Calculated properties

## BiAu3O6 [C2/m, monoclinic], 600 K
r2SCAN results
cubic forces at classical thermal displacements percent of harmonic: 21
four phonon percent of heat carrying phonons scattering: 19
tunnelling percent of conductivity: 22

## Lu3CuO6 [P-1, triclinic], 300 K
r2SCAN results
cubic forces at classical thermal displacements percent of harmonic: 15
four phonon percent of heat carrying phonons scattering: 8
tunnelling percent of conductivity: 4

## CsAuPSeS2 [C2/m, monoclinic], 300 K
r²SCAN+rVV10 results
cubic forces at classical thermal displacements percent of harmonic: 19
four phonon percent of heat carrying phonons scattering: 9
tunnelling percent of conductivity: 8

## Ca4RuO6 [R-3c, rhombohedral], 600 K
r2SCAN results
cubic forces at classical thermal displacements percent of harmonic: 21
four phonon percent of heat carrying phonons scattering: 12
tunnelling percent of conductivity: 28

## ZnSeO3 [P2_1/c, monoclinic], 600 K
r2SCAN results
cubic forces at classical thermal displacements percent of harmonic: 23
four phonon percent of heat carrying phonons scattering: 25
tunnelling percent of conductivity: 29

## delafossite AgCrO2 [R-3m, rhombohedral], 600 K
r²SCAN+U results
cubic forces at classical thermal displacements percent of harmonic: 22
four phonon percent of heat carrying phonons scattering: 19
tunnelling percent of conductivity: 1

## LuCuS2 [P3m1, trigonal], 600 K
r2SCAN results
cubic forces at classical thermal displacements percent of harmonic: 30
four phonon percent of heat carrying phonons scattering: 24
tunnelling percent of conductivity: 6

## Li2Ga2GeS6 [Fdd2, orthorhombic], 300 K
r2SCAN results
cubic forces at classical thermal displacements percent of harmonic: 18
four phonon percent of heat carrying phonons scattering: 11
tunnelling percent of conductivity: 25